| formula | space group | case | method | remark | net spin moment [μ_B/atom] | expt. |
|---|---|---|---|---|---|---|
| CaMn2P2 | #164 | +1.5% axial strain along [0001] at fixed cross-section | HSE06 | - | 2.00 | - |
| LaGdCo6B4 | #191 | - | r²SCAN | - | 0.75 | - |
| TaVGe | #189 | - | r²SCAN+rVV10 | - | 0.42 | - |
| RbFeS2 | #15 | - | r²SCAN0 | - | 0.00 | - |
| OsNO2F6 | #65 | at a pressure of 6 GPa | r²SCAN | - | 0.30 | - |
| BeMn3Te4 | #156 | - | r²SCAN+rVV10 | not the ground state | 1.88 | - |
| CrTiCN | #160 | at a pressure of 7.5 GPa | PBEsol | - | 0.21 | - |
| MnCdZnO3 | #164 | - | r²SCAN | not the ground state | 0.83 | - |
| RbNiAsF6 | #143 | using the RbNiSbF6 cell parameters | LDA | - | 0.22 | - |
| MnGa2S4 | I-4 | - | M05-2X | - | 0.71 | - |
| L12 Fe3Al | - | - | PBEsol | - | 1.69 | Fe3Al (Fm-3m): saturation moment per atom 1.3 μB |
| NiWO4 | P2/c | -1.5% biaxial strain in the (100) plane | BLYP+U | not the ground state | 0.33 | - |
| NiPt5Fe2 | I4/mmm | - | HSEsol | - | 1.36 | - |
| isoferroplatinum (Pt3Fe) | - | - | PBEsol | - | 1.08 | Pt3Fe (disordered fcc, Fm-3m): saturation moment per atom 1 μB (disordered by cold working, low temperature) |
| TiAu2 | #139 | - | HSE06 | - | 0.27 | - |
| NiZrF6 | Fm-3m | +1.5% biaxial strain in the (001) plane | AM05 | - | 0.25 | - |